With DFT (r2SCAN), we obtain for NiTi on amorphous HfSiO4 (remark: a learned potential made the glass; this method failed a lab check: effective work function on HfO₂) an effective work function (EWF) of 3.96 eV.
Calculations on Ga<sub>3</sub>Cu on amorphous ZrO<sub>2</sub> with DFT (r2SCAN) (remark: a learned potential made the glass; this method failed a lab check: effective work function on HfO₂) yield an effective work function (EWF) of 3.92 eV.
With DFT (r2SCAN), we obtain for IrNb on amorphous ZrO<sub>2</sub> (remark: a learned potential made the glass; this method failed a lab check: effective work function on HfO₂) an effective work function (EWF) of 4.21 eV.
Calculations on Nb3Tc on amorphous HfO2 with DFT (r2SCAN) (remark: a learned potential made the glass; this method failed a lab check: effective work function on HfO₂) yield an effective work function (EWF) of 3.79 eV.
Calculations on Hf<sub>3</sub>Sc on amorphous HfSiO<sub>4</sub> with DFT (r2SCAN) (remark: a learned potential made the glass; this method failed a lab check: effective work function on HfO₂) yield an effective work function (EWF) of 4.02 eV.
Calculations on Co3Nb on amorphous ZrO2 with DFT (r2SCAN) (remark: a learned potential made the glass; this method failed a lab check: effective work function on HfO₂) yield an effective work function (EWF) of 4.23 eV.
With DFT (r2SCAN), we obtain for AuSi on amorphous HfO<sub>2</sub> (remark: a learned potential made the glass; this method failed a lab check: effective work function on HfO₂) an effective work function (EWF) of 3.81 eV.
Calculations on AlNb on amorphous HfO<sub>2</sub> with DFT (r2SCAN) (remark: a learned potential made the glass; this method failed a lab check: effective work function on HfO₂) yield an effective work function (EWF) of 3.64 eV.
Calculations on Pd on amorphous HfO<sub>2</sub> with DFT (r2SCAN) (remark: a learned potential made the glass; this method failed a lab check: effective work function on HfO₂) yield an effective work function (EWF) of 4.94 eV.
Calculations on W3Zr on amorphous ZrO2 with DFT (r2SCAN) (remark: a learned potential made the glass; this method failed a lab check: effective work function on HfO₂) yield an effective work function (EWF) of 3.78 eV.
With DFT (r2SCAN), we obtain for InTi on amorphous Al<sub>2</sub>O<sub>3</sub> (remark: a learned potential made the glass; this method failed a lab check: effective work function on HfO₂) an effective work function (EWF) of 4.00 eV.
With DFT (r2SCAN), we obtain for Co on amorphous HfO<sub>2</sub> (remark: a learned potential made the glass; this method failed a lab check: effective work function on HfO₂) an effective work function (EWF) of 4.29 eV.
With DFT (r2SCAN), we obtain for InRu on amorphous SiO<sub>2</sub> (remark: a learned potential made the glass) an effective work function (EWF) of 4.01 eV, a metal work function after separation from the dielectric of 4.14 eV and a rigid work of separation of 0.114 J m⁻².
With DFT (r2SCAN), we obtain for Pt3La on amorphous Al2O3 (remark: a learned potential made the glass; this method failed a lab check: effective work function on HfO₂) an effective work function (EWF) of 4.21 eV.
Calculations on OsPt on amorphous ZrO<sub>2</sub> with DFT (r2SCAN) (remark: a learned potential made the glass; this method failed a lab check: effective work function on HfO₂) yield an effective work function (EWF) of 4.80 eV.
Calculations on AlCu on amorphous ZrO<sub>2</sub> with DFT (r2SCAN) (remark: a learned potential made the glass; this method failed a lab check: effective work function on HfO₂) yield an effective work function (EWF) of 3.70 eV.
Calculations on MoRu on amorphous SiO<sub>2</sub> with DFT (r2SCAN) (remark: a learned potential made the glass) yield an effective work function (EWF) of 4.10 eV, a metal work function after separation from the dielectric of 4.23 eV and a rigid work of separation of 1.44 J m⁻².
Calculations on BeIn on amorphous HfO<sub>2</sub> with DFT (r2SCAN) (remark: a learned potential made the glass; this method failed a lab check: effective work function on HfO₂) yield an effective work function (EWF) of 3.63 eV.
Calculations on Zr3Ir on amorphous HfO2 with DFT (r2SCAN) (remark: a learned potential made the glass; this method failed a lab check: effective work function on HfO₂) yield an effective work function (EWF) of 3.52 eV.
With DFT (r2SCAN), we obtain for Pd3Sr on amorphous HfO2 (remark: a learned potential made the glass; this method failed a lab check: effective work function on HfO₂) an effective work function (EWF) of 4.06 eV.
Calculations on AgBa on amorphous Al<sub>2</sub>O<sub>3</sub> with DFT (r2SCAN) (remark: a learned potential made the glass; this method failed a lab check: effective work function on HfO₂) yield an effective work function (EWF) of 3.22 eV.
With DFT (r2SCAN), we obtain for Ti<sub>3</sub>W on amorphous ZrO<sub>2</sub> (remark: a learned potential made the glass; this method failed a lab check: effective work function on HfO₂) an effective work function (EWF) of 3.78 eV.
With DFT (r2SCAN), we obtain for Ba<sub>3</sub>Co on amorphous HfO<sub>2</sub> (remark: a learned potential made the glass; this method failed a lab check: effective work function on HfO₂) an effective work function (EWF) of 3.29 eV.
With DFT (r2SCAN), we obtain for CaTc on amorphous HfO<sub>2</sub> (remark: a learned potential made the glass; this method failed a lab check: effective work function on HfO₂) an effective work function (EWF) of 3.24 eV.
With DFT (r2SCAN), we obtain for Pt<sub>3</sub>Cd on amorphous Al<sub>2</sub>O<sub>3</sub> (remark: a learned potential made the glass; this method failed a lab check: effective work function on HfO₂) an effective work function (EWF) of 4.79 eV.
Calculations on Cu3Ru on amorphous SiO2 with DFT (r2SCAN) (remark: a learned potential made the glass) yield an effective work function (EWF) of 4.11 eV, a metal work function after separation from the dielectric of 4.30 eV and a rigid work of separation of 0.622 J m⁻².
With DFT (r2SCAN), we obtain for CaRu on amorphous ZrO<sub>2</sub> (remark: a learned potential made the glass; this method failed a lab check: effective work function on HfO₂) an effective work function (EWF) of 3.59 eV.
With DFT (r2SCAN), we obtain for Mo<sub>3</sub>Y on amorphous Al<sub>2</sub>O<sub>3</sub> (remark: a learned potential made the glass; this method failed a lab check: effective work function on HfO₂) an effective work function (EWF) of 3.55 eV.
With DFT (r2SCAN), we obtain for AuTc on amorphous ZrO2 (remark: a learned potential made the glass; this method failed a lab check: effective work function on HfO₂) an effective work function (EWF) of 4.45 eV.
Calculations on Al<sub>3</sub>Cd on amorphous ZrO<sub>2</sub> with DFT (r2SCAN) (remark: a learned potential made the glass; this method failed a lab check: effective work function on HfO₂) yield an effective work function (EWF) of 3.61 eV.
With DFT (r2SCAN), we obtain for RuY on amorphous Al<sub>2</sub>O<sub>3</sub> (remark: a learned potential made the glass; this method failed a lab check: effective work function on HfO₂) an effective work function (EWF) of 3.30 eV.
Calculations on LuZr on amorphous ZrO<sub>2</sub> with DFT (r2SCAN) (remark: a learned potential made the glass; this method failed a lab check: effective work function on HfO₂) yield an effective work function (EWF) of 3.64 eV.